Formula, System, Theory, Remark, Result
tetragonal (P42/nmc) Hf0.5Zr0.5O2 with Ba on 6.25% of the cation sites and W on 6.25% of the cation sites, "stress-free, one quasi-random Hf14Zr14Ba2W2O64 cell", r2SCAN+rVV10, "the tetragonal cell is distorted, and is tetragonal only on average", effective coordination number of Ba 7.9; mean bond length of Ba 2.562 Å; effective coordination number of Hf 6.4; mean bond length of Hf 2.126 Å; effective coordination number of Zr 6.7; mean bond length of Zr 2.159 Å
perovskite SrTiO3 with 4 Ba for Sr and 4 Zr for Ti in 8 formula units, "one quasi-random cell, stress-free, space group P1", r2SCAN+rVV10, not checked against measurements, effective coordination number of Ba 11.2; largest displacement of Ba from its ideal site 0.12 Å; mean bond length of Ti 1.947 Å; shortest bond of Ti 1.821 Å; effective coordination number of Ti 5.2; largest displacement of Ti from its ideal site 0.20 Å
perovskite BaTiO3 with 2 La for Ba and 2 Sc for Ti in 8 formula units, "one quasi-random cell, stress-free, space group Cm", r2SCAN+rVV10, not checked against measurements, effective coordination number of Ba 11.8; largest displacement of Ba from its ideal site 0.10 Å; mean bond length of Ti 1.945 Å; shortest bond of Ti 1.858 Å; effective coordination number of Ti 5.3; largest displacement of Ti from its ideal site 0.20 Å
Ruddlesden-Popper Sr5Ti4O13 with 2 Ba for Sr in 2 formula units, "lowest arrangement found, stress-free, space group Cm", r2SCAN+rVV10, not checked against measurements, effective coordination number of Ba 11.9; largest displacement of Ba from its ideal site 0.02 Å; mean bond length of Ti 1.959 Å; shortest bond of Ti 1.920 Å; effective coordination number of Ti 5.9; largest displacement of Ti from its ideal site 0.13 Å